[LAK on r2SCAN geometries] a-InGaZnO₄ at a low density of 4.75 g/cm³, O atom (neighbours Ga at 1.87 Å (which has 4 O), In at 2.13 Å (4 O), In at 2.15 Å (4 O); 3.08 Å from the defect) at an O vacancy (charge +1; the missing O was bonded to 1 In, 1 Ga and 1 Zn; nearest metals Zn at 1.9 Å, In at 2.1 Å, Ga at 2.1 Å, Ga at 3.1 Å and Zn at 3.7 Å) (remark: a learned potential made the glass; this form is never the stable one in HSE06): net s spin on the atom (in its PAW sphere) = 0.012 electrons, net p spin on the atom (in its PAW sphere) = 0.071 electrons